Calculated properties

Q: What does r²SCAN+rVV10 give for Hg5 In2 S8 (I-4m2, No. 119)?
A: The magnetization M is 0.00 μB per atom.

Task: estimate the r2SCAN result for O4 Rb2 W1 (C2/m, No. 12).
Answer: magnetization M 0.00 μB per atom